Computed values

crystal	symmetry	case	theory	average volume per atom [Å³ per atom]
Ba$_4$GeS$_5$	I4, no. 79	P = 2 GPa	r²SCAN	29.9
Na$_2$ClBr	R-3m, no. 166	-	PET-OMAD-S (machine-learned potential)	24.1
Mg$_6$CdO$_7$	Immm, no. 71	-	PET-OMAD-S (machine-learned potential)	10.0
ScAlPAs	R3m	-1% biaxial strain in the (11-20) plane	MS-B86bl	24.8
In$_4$NAs$_2$P	R3m, no. 160	-	GFN1-xTB (tight binding)	24.5
CsRb$_2$ReO$_4$	I-4, no. 82	+0.8% (001) biaxial strain	r²SCAN	22.1
NbTi$_5$C$_6$	P-3m1, no. 164	+1.5% axial strain in the [0001] direction	r2SCAN+SOC	10.4
Mg$_2$YAg$_3$	P4/mmm, no. 123	-	HSE12s	20.6
LaYRu2Co2B4	C222	-0.75% uniaxial strain along [100]	r2SCAN+SOC	13.9
CsGaTe$_2$	C2/c, no. 15	-	r²SCAN	42.1
ZrSc2Pt3Pd3In3	Imm2	-	MACE-MPA-0 (machine-learned potential)	18.1
TaAu$_2$	P6/mmm, no. 191	-	sX-LDA	16.7
TaVMoRu	P4mm	+1% biaxial strain in the (100) plane	r2SCAN-L	15.4
In$_2$ZnZrN$_4$	Pm, no. 6	-	r²SCAN	14.7
TiNi$_2$As$_2$	P-3m1, no. 164	-	vdW-DF-cx	15.1
Ti$_3$Mo$_2$	R-3m, no. 166	+2% (0001) biaxial strain	MACE-MPA-0 (machine-learned potential)	16.5
Ag$_2$CuGeTe$_4$	I-42m, no. 121	-	LDA	28.2
VRuAs	F-43m, no. 216	-	r²SCAN	15.9
Rb$_2$NaKH$_4$	Cmmm, no. 65	-	LDA	20.8
IrGaO$_4$	I4$_1$md, no. 109	-	PBEsol	10.3
MgCdS$_2$	I4$_1$/amd, no. 141	-	vdW-DF2	20.8
HfMoP	P-62m, no. 189	-	WC	15.4
γ-InSe	R3m	-0.8% uniaxial strain along [11-20]	SevenNet-l3i5+D3(BJ) (machine-learned potential)	29.7
Ti2Sn2TeS3Se4	P1	-	PBEsol	28.0